Simulation summary

Crystal; Space group; System; Theory; Remark; Q at fixed vacancy concentration [eV]
NbSi2; P6222; Al migration by the vacancy mechanism, on Si's site, paired with a vacancy of Si; RPBE on r2SCAN geometries; the same calculation in r2SCAN missed its lab check; 0.76